Bi2PbCd (I-42d) by r2SCAN → calculated band gap 0.00 eV